Calculated properties

We ran DFT-r2SCAN on the Au interstitial in cubic diamond (carbon) (remark: the guest may have taken a host atom's site; this charge state isn't settled) and found that its minimum Au–C interatomic distance in charge state +1 is 1.90 Å and its minimum Au–C interatomic distance in charge state -1 is 1.86 Å.
When Au on Si's site in 4H-SiC in P63mc (on the 2b site with 4 C neighbours at a mean 1.89 Å) is calculated with DFT-HSE06, the minimum Au–C interatomic distance in charge state +2 is 2.08 Å, the Δr(Au) from the lattice site, q = +2 is 0.03 Å, the minimum Au–C interatomic distance in charge state +1 is 2.09 Å, the Δr(Au) from the lattice site, q = +1 is 0.01 Å, the minimum Au–C interatomic distance in charge state 0 is 2.12 Å and the Δr(Au) from the lattice site, q = 0 is 0.01 Å.